| Compound | Case | Functional | Remark | Initial-state Ga 1s binding-energy shift (relative to its element's mean in the defect-free film) [eV] | Initial-state Ga 1s binding-energy shift (relative to the same atom without the defect) [eV] |
|---|---|---|---|---|---|
| amorphous InGaZnO₄ generated with a cooling rate of 3 K/ps | Ga atom (bonded to 5 O; 3.55 Å from the defect) at an O vacancy holding one H (charge -1; as H on metal; the missing O was bonded to 2 In, 1 Ga and 1 Zn; nearest metals Zn at 1.7 Å, Ga at 1.7 Å, In at 2.0 Å, In at 2.3 Å and Zn at 3.2 Å) | r2SCAN | not checked against measurements; a learned potential made the glass; it may ionize in a larger cell; metals trap two of the electrons, and in HSE06 such forms are almost never as stable as charge +1; without the cell's charged background, about 0.2 eV higher per unit of positive charge; with the core hole its sign may differ | 0.51 | 0.20 |
| Ga₂O₃ (amorphous) | Ga atom (bonded to 4 O; 3.26 Å from the defect) at an O vacancy holding two H (charge +2; as one H on metal and a hydroxyl; the missing O was bonded to 3 Ga; nearest metals Ga at 1.8 Å, Ga at 1.8 Å, Ga at 2.6 Å, Ga at 3.1 Å and Ga at 3.5 Å) | r2SCAN | not checked against measurements; a learned potential made the glass; without the cell's charged background, about 0.2 eV higher per unit of positive charge; with the core hole its sign may differ | 0.05 | 0.16 |